Simulation summary

CH₄ adsorbate on the Co/Si-terminated CoSi₂(110) facet; optB88-vdW//rev-vdW-DF2 (remark: the same calculation in rev-vdW-DF2 missed its lab check); adsorption energy (negative if bound) -0.18 eV